- tetragonal Pb₂ZrTiO₆ (PZT 50/50) (P4mm, no. 99): HSE06 computed band gap 3.50 eV